First-principles data

MACE-MPA-0 (machine-learned potential) run on Fe3Pd5 in Pm finished: formation energy from the elements = 0.0 eV atom⁻¹
PET-OMat-S (machine-learned potential) run on rhombohedral AsBInSb in R3m (remark: doubtful: it includes the strain energy of another functional's geometry) finished: formation energy from the elements = 0.2 eV atom⁻¹
DFT (r2SCAN) run on trigonal AlAs3GaIn in P3m1 finished: formation energy from the elements = -0.5 eV atom⁻¹
DFT (PBEsol) run on Cs2BaPbCl6 in P4/mmm (remark: doubtful: it includes the strain energy of another functional's geometry) finished: formation energy from the elements = -1.9 eV atom⁻¹
DFT (PBEsol) run on orthorhombic SSe3Sn4 in Pmmm finished: formation energy from the elements = -0.4 eV atom⁻¹
DFT (PBE) run on orthorhombic Fe2Ga6NiY in Pmmn finished: formation energy from the elements = -0.4 eV atom⁻¹
DFT (PBEsol) run on HgS in P63mc, started as P63mc (form 1) finished: formation energy from the elements = -0.2 eV atom⁻¹; vs expt.: HgS (phase not stated): formation enthalpy = -58.2 kJ/mol (298 K)
PW91 run on K2NiAs2 in Cmcm (remark: doubtful: it includes the strain energy of another functional's geometry) finished: formation energy from the elements = -0.4 eV atom⁻¹
PBE+U run on orthorhombic Co10GdLa in Pmmm finished: formation energy from the elements = -0.1 eV atom⁻¹
DFT (LDA) run on rhombohedral Ge2Si5Sn in R3m finished: formation energy from the elements = 0.1 eV atom⁻¹
DFT (r2SCAN) run on monoclinic As6HfSr in Cm (remark: doubtful: it includes the strain energy of another functional's geometry) finished: formation energy from the elements = -0.4 eV atom⁻¹
DFT (r2SCAN) run on trigonal Cd3Se2Te in P3m1, ordered, space group P3m1, 17% unlike pairs finished: formation energy from the elements = -0.7 eV atom⁻¹
PET-OMAD-S (machine-learned potential) run on AlBN2 in Amm2 (remark: doubtful: it includes the strain energy of another functional's geometry) finished: formation energy from the elements = -0.8 eV atom⁻¹
PET-OMAD-S (machine-learned potential) run on NaS2 in P63/mmc (remark: doubtful: it includes the strain energy of another functional's geometry) finished: formation energy from the elements = 0.1 eV atom⁻¹; vs expt.: NaS2 (I-42d): formation enthalpy = -49.2 kcal/mol, or -0.711 eV/atom (298 K)
DFT (PBEsol) run on monoclinic HfO7Si2Zn in C2 finished: formation energy from the elements = -2.8 eV atom⁻¹
SevenNet-l3i5 (machine-learned potential) run on cubic Cr6FeNi in Pm-3 finished: formation energy from the elements = 0.0 eV atom⁻¹
PET-OMAD-S (machine-learned potential) run on InAlPSb in Pmm2 finished: formation energy from the elements = -0.2 eV atom⁻¹
DFT (PBEsol) run on TiMoPt4 in F-43m finished: formation energy from the elements = -0.1 eV atom⁻¹
PET-OMAD-S (machine-learned potential) run on tetragonal BrHg in I4/mmm (remark: doubtful: it includes the strain energy of another functional's geometry) finished: formation energy from the elements = -0.5 eV atom⁻¹; vs expt.: formation enthalpy = -206.9 kJ/mol for Hg2Br2, or -0.5361 eV/atom (tetragonal)
MACE-MPA-0 (machine-learned potential) run on orthorhombic GeHfO8Zr2 in Pmm2 finished: formation energy from the elements = -3.0 eV atom⁻¹
DFT (LDA) run on orthorhombic GePt2Si in Pmma (remark: doubtful: it includes the strain energy of another functional's geometry) finished: formation energy from the elements = -0.5 eV atom⁻¹
LAK run on monoclinic HfO6RuSr2 in C2/m (remark: doubtful: it includes the strain energy of another functional's geometry) finished: formation energy from the elements = -3.0 eV atom⁻¹
DFT (r2SCAN) run on trigonal Ga4SSe7Tl4 in P3m1 (remark: doubtful: it includes the strain energy of another functional's geometry) finished: formation energy from the elements = -0.4 eV atom⁻¹
MACE-MPA-0 (machine-learned potential) run on hexagonal BaGe2LaZn2 in P-6m2 finished: formation energy from the elements = -0.6 eV atom⁻¹